DFT results

A neutral Sr-on-Mg antisite (8-fold site) in Sr4Mg3Al (P4/mmm) (32-atom cell) was studied in DFT (r2SCAN), where its avg. 1NN radial relaxation around the defect (+ outward, − inward) equals 0.189 Å and its maximum displacement of a host atom from its unrelaxed position equals 0.239 Å. Within SevenNet-l3i5 (machine-learned potential), Zn3Ag4Zr2 (Fmmm) is found to have a lowest ω_opt(Γ) (< 0 if imaginary) of 47.35 cm⁻¹. Experiment gives undoped GaAgTe2 (chalcopyrite, I-42d) a band gap of 1.32 eV (300 K). Within hybrid DFT (HSE06), an In_Ga center in GaAgTe2 (I-42d) (1 in 8) is found to have a computed maximum bandgap in the neighbourhood of the Fermi energy of 1.158 eV and a computed E_LUMO − E_HOMO of 1.158 eV. A neutral Zr interstitial in Ba3ZrTa2O9 (P4/mmm) (30-atom cell) was studied in r2SCAN-L, where its density of electronic states g(E) within roughly 0.4 eV on either side of the Fermi level equals 0.260 states/eV per atom. Ga5AlAgSr (P4mm) was studied in rMS-RPBEl, where its density of electronic states g(E) within roughly 0.4 eV on either side of the Fermi level equals 0.282 states/eV per atom. A V_Zn⁰ center in ZnC (P-3m1) (36-atom cell, C-rich) was studied in r2SCAN+rVV10 (remark: doubtful), where its formation enthalpy equals 0.97 eV. A V_Ba⁰ center in Au2BaSiSe4 (I222) (32-atom cell, from the pure elements) was studied in DFT (r2SCAN), where its formation enthalpy equals 6.39 eV. Within DFT (r2SCAN), a ZnAuTi4C2(11-20) slab (P-6m2) (4.5 Å film) is found to have a density of electronic states g(E) within roughly 0.2 eV on either side of the Fermi level of 0.729 states/eV per atom. a Pd2Ca4N(100) slab (I4/mmm) (4.7 Å film) was studied in hybrid DFT (HSE06), where its computed band gap equals 0.00 eV. Within mBEEF, a Ge_Si center (5-fold site) in OsThSi3 (I4mm) (6.67% Ge) is found to have a density of electronic states g(E) within roughly 0.4 eV on either side of the Fermi level of 0.347 states/eV per atom. Ag2Pt5Mg (I4/mmm) was studied in EAM (force field), where its second-order elastic constant C44 equals 68.26 GPa, its isotropic Poisson ratio (VRH) equals 0.383, its longitudinal acoustic velocity (polycrystalline average) equals 4.111 km/s, its transverse sound velocity vt of the polycrystalline aggregate equals 1.793 km/s and its θD from elastic constants equals 241.9 K. The (110) surface of MgZn2O3 (C2221) (12.9 Å film) was studied in DFT-LDA, where its CBM depth below vacuum equals 5.12 eV. Within r2SCAN+rVV10, a two-dimensional crystal of ZrTl2Br6 (R-3) (1 layer) is found to have a valence band maximum below the vacuum level of 7.01 eV. Within TPSS, Mo3TeSSe4 (Cm) is found to have a directionally averaged hole effective mass (harmonic mean) of 1.030 m0. In4La5Sr (P4/mmm) was studied in hybrid DFT (HSE06), where its density of electronic states g(E) within roughly 0.2 eV on either side of the Fermi level equals 0.589 states/eV per atom. Within rVV10, a two-dimensional crystal of V2SnPtSe8 (C2/m) (1 layer) is found to have a density of electronic states g(E) within roughly 0.2 eV on either side of the Fermi level of 0.539 states/eV per atom, a near-EF spin polarization of 79.71 % and a maximum spin magnetic moment on a single atom of 1.213 μB. Pd4Pt4Mg (I4/mmm) was studied in hybrid DFT (HSE06), where its density of electronic states g(E) within roughly 0.4 eV on either side of the Fermi level equals 0.659 states/eV per atom. a BiSn2Ag(001) slab (P2_1/m) (11.1 Å film) was studied in WC, where its workfunction equals 4.04 eV. A Ga_Cu⁰ center in GaMnCu2Se4 (I-42m) (32-atom cell) was studied in PBEsol+DMFT, where its largest persistent d-electron local moment in the paramagnet equals 4.407 μB and its maximum instantaneous local moment of a d shell equals 4.461 μB. Within DFT (r2SCAN), Sn2ZnLu (P4/nmm) is found to have a density of electronic states g(E) within roughly 0.2 eV on either side of the Fermi level of 0.376 states/eV per atom. Within DFT (r2SCAN), gamma-ZrH (remark: doubtful) is found to have an average electron speed at the Fermi level of 3.455 10⁵ m/s. Within DFT (r2SCAN), RhPdBaGe2 (I-4m2) is found to have a cell parameter a of 4.129 Å and a lattice parameter c of 12.93 Å. The (110) surface of MgNi2Al (Fm-3m) (4.1 Å film) was studied in HISS, where its density of electronic states g(E) within roughly 0.2 eV on either side of the Fermi level equals 0.383 states/eV per atom. Within rVV10, the (010) surface of HgSbTeI (Cm) (6.4 Å film) (remark: doubtful: it includes the strain energy of another functional's geometry) is found to have a γ_surf of 0.49 J/m2.